Ni, nearest-neighbor V_Ni–Ge_Ni pair, in the energetically most favorable arrangement on its migration route / RPBE / local magnetic moment on the solute atom: -0.1 μ_B / difference in total spin moment between the defective and perfect supercells, M(defect) − M(perfect): -2.9 μ_B
Nb, defect pair of a lattice vacancy and a substitutional vanadium dopant, in the energetically most favorable arrangement on its migration route / RPBE / local magnetic moment on the solute atom: 0.0 μ_B / difference in total spin moment between the defective and perfect supercells, M(defect) − M(perfect): 0.0 μ_B